DFT results

Task: estimate the HSE06 hybrid DFT result for a neutral H interstitial in RbK3Cu2As2 (space group Pm) (32-atom cell, from the pure elements).
Answer: defect formation energy 1.1 eV

Task: estimate the PET-OMat-S (machine-learned potential) result for the Mg_Y^{0} defect (14-fold site) in tetragonal Mg-Y-Ag compound Mg2Y3Ag (space group P4/mmm, no. 123) (pure-element reservoirs, 24-atom supercell).
Answer: defect formation energy 0.3 eV

Task: estimate the SevenNet-0 (machine-learned potential) result for the O_i^{0} defect in cubic Cu6BiO8 (copper bismuth oxide) (space group Fm-3m, no. 225) (pure-element reservoirs, 30-atom supercell).
Answer: defect formation energy 0.6 eV

Q: What does DFT (PBEsol) give for the V_Sn^{0} defect (4-fold site) in tetragonal La-Pd-Ag-Sn compound LaPdAgSn2 (space group P4/nmm, no. 129) (pure-element reservoirs, 30-atom supercell)?
A: The defect formation energy is 2.1 eV.

Q: What does BEEF-vdW give for the Rh_Cu^{0} defect in tetragonal Rh-Cu compound RhCu (space group I41/amd, no. 141) (32-atom supercell, Cu-rich conditions) (remark: doubtful: it includes the strain energy of another functional's geometry)?
A: The defect formation energy is -0.1 eV.

Q: What does r²SCAN+SOC give for the V_La^{0} defect in tetragonal La-Pt-In-Ga compound LaPtInGa2 (space group P4/nmm, no. 129) (pure-element reservoirs, 30-atom supercell) (remark: doubtful: it includes the strain energy of another functional's geometry)?
A: The defect formation energy is 4.3 eV.

Task: estimate the HSE06 hybrid DFT result for a neutral As-on-Al antisite (next to 1 As and 3 P) in Ga4Al3P3As4 (space group Cm) (28-atom cell, from the pure elements).
Answer: defect formation energy 3.1 eV

Q: What does r2SCAN meta-GGA give for the V_Ti^{0} defect (next to 8 Cu and 4 Ti) in orthorhombic Ti-Ag-Cu compound Ti3AgCu4 (space group Pmm2, no. 25) (pure-element reservoirs, 32-atom supercell)?
A: The defect formation energy is 1.8 eV.

Task: estimate the MACE-MPA-0 (machine-learned potential) result for the V_B^{0} defect (site 2 of 3) in monoclinic Al2B5N7 (space group Cm, no. 8) (pure-element reservoirs, 42-atom supercell) (remark: doubtful: it includes the strain energy of another functional's geometry).
Answer: defect formation energy 6.4 eV

Task: estimate the DFT (PBEsol) result for the Pd_La^{0} defect (6-fold site) in hexagonal LaPd4B (lanthanum palladium boride) (space group P6/mmm, no. 191) (pure-element reservoirs, 36-atom supercell).
Answer: defect formation energy 4.4 eV

Q: What does r²SCAN+D4 give for the V_Al^{0} defect (site 1 of 5) in monoclinic Al5P4As (space group Cm, no. 8) (pure-element reservoirs, 50-atom supercell) (remark: doubtful: the run may have ended in a false, metastable or unconverged electronic or spin state)?
A: The defect formation energy is 5.1 eV.

Q: What does r²SCAN+SOC give for the V_Ta^{0} defect in rhombohedral Ta-Mo compound Ta2Mo3 (space group R-3m, no. 166) (35-atom supercell, Ta-rich conditions) (remark: doubtful: it includes the strain energy of another functional's geometry)?
A: The defect formation energy is 4.7 eV.

Task: estimate the r2SCAN meta-GGA result for the V_Ba^{0} defect (9-fold site) in trigonal Ba3Mg2Cu2Sb4 (barium magnesium copper antimonide) (space group P-3m1, no. 164) (pure-element reservoirs, 44-atom supercell).
Answer: defect formation energy 4.3 eV

Task: estimate the BEEF-vdW result for a neutral Ge vacancy in Ta5BGe3 (space group P63/mcm) (36-atom cell, from the pure elements) (remark: doubtful: it includes the strain energy of another functional's geometry).
Answer: defect formation energy 2.2 eV

Task: estimate the PET-MAD-S 1.6 (machine-learned potential) result for the C_i^{0} defect in rhombohedral Ba-Pd-Bi compound BaPd2Bi3 (space group R-3m, no. 166) (pure-element reservoirs, 24-atom supercell).
Answer: defect formation energy 5.0 eV

Q: What does PET-MAD-S 1.6 (machine-learned potential) give for the V_Sc^{0} defect in orthorhombic ScIn2S4 (scandium indium sulfide) (space group Imma, no. 74) (pure-element reservoirs, 28-atom supercell)?
A: The defect formation energy is 3.1 eV.

Q: What does DFT-LDA give for the V_In^{0} defect (next to 3 Bi and 9 In) in rhombohedral In-Bi compound In5Bi (space group R32, no. 155) (24-atom supercell, In-rich conditions) (remark: doubtful: it includes the strain energy of another functional's geometry)?
A: The defect formation energy is 0.5 eV.

Q: What does r²SCAN+D3(BJ)-ATM give for the V_Ge^{0} defect (site 3 of 3) in tetragonal La2Rh3ZnGe4 (lanthanum rhodium zinc germanide) (space group P-4m2, no. 115) (pure-element reservoirs, 30-atom supercell) (remark: doubtful: it includes the strain energy of another functional's geometry)?
A: The defect formation energy is 1.9 eV.

Q: What does PET-OMAD-S+D3(BJ) (machine-learned potential) give for the V_Te^{0} defect in trigonal Zn2HgSe2Te (space group P3m1, no. 156) (pure-element reservoirs, 24-atom supercell)?
A: The defect formation energy is 1.8 eV.

Q: What does r2SCAN meta-GGA give for a neutral Mo vacancy (site 1 of 3) in TaWMo6 (space group P4/mmm) (32-atom cell, from the pure elements)?
A: The defect formation energy is 4.1 eV.

Q: What does SCAN give for the Zr_i^{0} defect in tetragonal Sc6ZrSe8 (scandium zirconium selenide) (space group I4/mmm, no. 139) (pure-element reservoirs, 30-atom supercell) (remark: doubtful: it includes the strain energy of another functional's geometry)?
A: The defect formation energy is 0.6 eV.

Task: estimate the MACE-MPA-0 (machine-learned potential) result for the V_Fe^{0} defect (site 2 of 3) in tetragonal Ti-Fe-Pd compound Ti4Fe3Pd (space group P4/mmm, no. 123) (pure-element reservoirs, 32-atom supercell).
Answer: defect formation energy 1.6 eV

Q: What does WC give for the O_i^{0} defect in tetragonal Ba-Ca-Au-Sn compound Ba2CaAu3Sn4 (space group P-4m2, no. 115) (pure-element reservoirs, 30-atom supercell) (remark: doubtful: it includes the strain energy of another functional's geometry)?
A: The defect formation energy is -3.2 eV.

Task: estimate the r2SCAN meta-GGA result for the La_i^{0} defect in tetragonal La-Ru-Co-Ga compound La2Ru3CoGa4 (space group P-4m2, no. 115) (pure-element reservoirs, 30-atom supercell) (remark: doubtful).
Answer: defect formation energy 3.0 eV

Task: estimate the HSE06 hybrid DFT result for the P_Mg^{0} defect in cubic MgAgP (magnesium silver phosphide) (space group F-43m, no. 216) (pure-element reservoirs, 24-atom supercell) (remark: doubtful: it includes the strain energy of another functional's geometry).
Answer: defect formation energy 4.0 eV

Task: estimate the DFT (PBEsol) result for the Hf_Ta^{0} defect (site 1 of 3) in monoclinic HfTa3V4C8 (hafnium tantalum vanadium carbide) (space group Pm, no. 6) (pure-element reservoirs, 32-atom supercell).
Answer: defect formation energy -0.5 eV

Task: estimate the N12 result for the Ar_i^{0} defect in trigonal Au-Ag compound Au7Ag2 (space group P-31m, no. 162) (27-atom supercell, Au-rich conditions) (remark: doubtful: it includes the strain energy of another functional's geometry).
Answer: defect formation energy 8.5 eV

Task: estimate the TM result for the B_i^{0} defect in rhombohedral Be-Ta compound Be17Ta2 (space group R-3m, no. 166) (38-atom supercell, Be-rich conditions) (remark: doubtful: it includes the strain energy of another functional's geometry).
Answer: defect formation energy 1.7 eV

Task: estimate the r2SCAN meta-GGA result for the V_Cu^{0} defect in trigonal BaCuO2 (barium copper oxide) (space group P3121, no. 152) (pure-element reservoirs, 36-atom supercell).
Answer: defect formation energy 1.6 eV

Task: estimate the HSE06 hybrid DFT result for the Al_Ga^{0} defect (site 1 of 2) in monoclinic Ga2AlP3 (gallium aluminum phosphide) (space group Cc, no. 9) (pure-element reservoirs, 48-atom supercell) (remark: doubtful: it includes the strain energy of another functional's geometry).
Answer: defect formation energy -0.4 eV

Q: What does MACE-MPA-0 (machine-learned potential) give for a neutral Pt vacancy (site 2 of 2) in Pt2Cu3Al4 (space group P2/m) (36-atom cell, from the pure elements)?
A: The defect formation energy is 2.3 eV.

Q: What does HSE06 hybrid DFT give for the Sb_As^{0} defect (site 1 of 4) in monoclinic Al7As4Sb3 (space group Cm, no. 8) (pure-element reservoirs, 28-atom supercell)?
A: The defect formation energy is 0.7 eV.